compound; method; remark; result; lab value
RuB2 (100)/TiS2 (0001) stack; r2SCAN+rVV10; this method failed a lab check: work of separation; work of separation 1.44 J/m^2; -
ZnSe–GaAs heterointerface grown on GaAs(110); HSE06 + SOC; -; "VBM of ZnSe relative to GaAs -0.956 eV; calculated bandgap of ZnSe 2.32 eV; calculated bandgap of GaAs 1.30 eV"; the interface of GaAs with ZnSe: valence band offset 1 eV (GaAs's edge is the higher, approximate, Zn-rich growth conditions)
P41212 TeO2(101) on Fm-3m GeTe(100); r2SCAN+rVV10; -; "work of separation 0.416 J/m^2; minimum interfacial distance 1.93 Å; interface dipole barrier -0.519 eV"; -
Ca(OH)2/SnSe2 van der Waals heterostructure; r2SCAN+rVV10 with HSE06 band edges; this method failed a lab check: barrier for holes; VBM of SnSe2 relative to Ca(OH)2 -0.303 eV; -